{"formula": "gas-phase reaction Hf(OH)2 → Hf(OH) + OH", "xc": "PBE0-D3(BJ)", "Hf-O internuclear distance to the outgoing ligand in the undissociated reactant [angstrom]": 1.893, "Σ(Wiberg-Mayer bond orders) to the leaving ligand": 1.12, "relaxed force constant of the bond that breaks [N/m]": 396, "q_Bader(leaving ligand) in the reactant [e]": -0.70, "electronic bond dissociation energy without fragment relaxation [kJ mol⁻¹]": 558}
{"formula": "the gas-phase reaction HfCl3(OSiH3) → HfCl3 + OSiH3", "xc": "PBE0-D3(BJ)", "Hf-O internuclear distance to the outgoing ligand in the undissociated reactant [angstrom]": 1.886, "Σ(Wiberg-Mayer bond orders) to the leaving ligand": 1.08, "relaxed force constant of the bond that breaks [N/m]": 449, "q_Bader(leaving ligand) in the reactant [e]": -0.61, "electronic bond dissociation energy without fragment relaxation [kJ mol⁻¹]": 600}
{"formula": "gas-phase reaction Hf(NMe2)3(OH) → Hf(NMe2)3 + OH", "xc": "PBE0-D3(BJ)", "Hf-O internuclear distance to the outgoing ligand in the undissociated reactant [angstrom]": 1.945, "Σ(Wiberg-Mayer bond orders) to the leaving ligand": 0.96, "relaxed force constant of the bond that breaks [N/m]": 287, "q_Bader(leaving ligand) in the reactant [e]": -0.70, "electronic bond dissociation energy without fragment relaxation [kJ mol⁻¹]": 562}
{"formula": "gas-phase reaction Hf(OMe)4(thf) → Hf(OMe)4 + THF", "case": "thf: tetrahydrofuran", "xc": "PBE0-D3(BJ)", "Hf-O internuclear distance to the outgoing ligand in the undissociated reactant [angstrom]": 2.396, "Σ(Wiberg-Mayer bond orders) to the leaving ligand": 0.23, "relaxed force constant of the bond that breaks [N/m]": 51, "q_Bader(leaving ligand) in the reactant [e]": 0.03, "electronic bond dissociation energy without fragment relaxation [kJ mol⁻¹]": 92}
{"formula": "the gas-phase reaction HfF(OH)3 → HfF(OH)2 + OH", "xc": "PBE0-D3(BJ)", "Hf-O internuclear distance to the outgoing ligand in the undissociated reactant [angstrom]": 1.916, "Σ(Wiberg-Mayer bond orders) to the leaving ligand": 1.01, "relaxed force constant of the bond that breaks [N/m]": 329, "q_Bader(leaving ligand) in the reactant [e]": -0.67, "electronic bond dissociation energy without fragment relaxation [kJ mol⁻¹]": 562}
{"formula": "the gas-phase reaction Hf(MeCp)(OH)3 → Hf(MeCp)(OH)2 + OH", "xc": "PBE0-D3(BJ)", "Hf-O internuclear distance to the outgoing ligand in the undissociated reactant [angstrom]": 1.963, "Σ(Wiberg-Mayer bond orders) to the leaving ligand": 0.93, "relaxed force constant of the bond that breaks [N/m]": 293, "q_Bader(leaving ligand) in the reactant [e]": -0.68, "electronic bond dissociation energy without fragment relaxation [kJ mol⁻¹]": 543}
{"formula": "gas-phase reaction Hf(OMe)3(OEt) → Hf(OMe)2(OEt) + OMe", "xc": "PBE0-D3(BJ)", "Hf-O internuclear distance to the outgoing ligand in the undissociated reactant [angstrom]": 1.916, "Σ(Wiberg-Mayer bond orders) to the leaving ligand": 0.96, "relaxed force constant of the bond that breaks [N/m]": 406, "q_Bader(leaving ligand) in the reactant [e]": -0.67, "electronic bond dissociation energy without fragment relaxation [kJ mol⁻¹]": 504}
{"formula": "gas-phase reaction HfCp(OMe)3 → HfCp(OMe)2 + OMe", "xc": "PBE0-D3(BJ)", "Hf-O internuclear distance to the outgoing ligand in the undissociated reactant [angstrom]": 1.926, "Σ(Wiberg-Mayer bond orders) to the leaving ligand": 0.97, "relaxed force constant of the bond that breaks [N/m]": 342, "q_Bader(leaving ligand) in the reactant [e]": -0.67, "electronic bond dissociation energy without fragment relaxation [kJ mol⁻¹]": 492}
{"formula": "the gas-phase reaction Hf(OMe)3(OSiMe3) → Hf(OMe)3 + OSiMe3", "xc": "PBE0-D3(BJ)", "Hf-O internuclear distance to the outgoing ligand in the undissociated reactant [angstrom]": 1.937, "Σ(Wiberg-Mayer bond orders) to the leaving ligand": 0.92, "relaxed force constant of the bond that breaks [N/m]": 371, "q_Bader(leaving ligand) in the reactant [e]": -0.69, "electronic bond dissociation energy without fragment relaxation [kJ mol⁻¹]": 582}
{"formula": "gas-phase reaction Hf(MeCp)(OMe)3 → Hf(MeCp)(OMe)2 + OMe", "xc": "PBE0-D3(BJ)", "Hf-O internuclear distance to the outgoing ligand in the undissociated reactant [angstrom]": 1.927, "Σ(Wiberg-Mayer bond orders) to the leaving ligand": 0.97, "relaxed force constant of the bond that breaks [N/m]": 345, "q_Bader(leaving ligand) in the reactant [e]": -0.67, "electronic bond dissociation energy without fragment relaxation [kJ mol⁻¹]": 492}
{"formula": "gas-phase reaction HfF4(thf) → HfF4 + THF", "case": "thf: tetrahydrofuran", "xc": "PBE0-D3(BJ)", "Hf-O internuclear distance to the outgoing ligand in the undissociated reactant [angstrom]": 2.298, "Σ(Wiberg-Mayer bond orders) to the leaving ligand": 0.29, "relaxed force constant of the bond that breaks [N/m]": 91, "q_Bader(leaving ligand) in the reactant [e]": 0.07, "electronic bond dissociation energy without fragment relaxation [kJ mol⁻¹]": 127}
{"formula": "the gas-phase reaction Hf(NMe2)2(OiPr)2 → Hf(NMe2)2(OiPr) + OiPr", "xc": "PBE0-D3(BJ)", "Hf-O internuclear distance to the outgoing ligand in the undissociated reactant [angstrom]": 1.926, "Σ(Wiberg-Mayer bond orders) to the leaving ligand": 0.99, "relaxed force constant of the bond that breaks [N/m]": 355, "q_Bader(leaving ligand) in the reactant [e]": -0.66, "electronic bond dissociation energy without fragment relaxation [kJ mol⁻¹]": 526}